Simulation summary

We ran DFT-PBEsol on Ga2AlPSb2 (I-4m2) and found that its heat of formation is -0.14 eV per atom. When SiC (Imm2) is calculated with DFT-PBE, the heat of formation is 0.21 eV per atom. In the lab, SiC (phase not stated) shows a formation enthalpy of -66.2 kJ/mol (298 K). We ran PET-OMat-S (machine-learned potential) on TaLuS2 (P-6m2) and found that its heat of formation is -0.96 eV per atom. When In2AlNAs2 (I-4m2) is calculated with DFT-PBE, the heat of formation is -0.08 eV per atom. When CaCu5 (P6/mmm) is calculated with AM05, the heat of formation is -0.06 eV per atom. We ran DFT-PBEsol on Al2PSb (P-4m2) and found that its heat of formation is -0.28 eV per atom. When TiWC (R3m) is calculated with MACE-MPA-0 (machine-learned potential), the heat of formation is -0.42 eV per atom. When KAsS2 (R-3m) is calculated with r2SCAN+rVV10 (remark: doubtful: it includes the strain energy of another functional's geometry), the heat of formation is -0.68 eV per atom.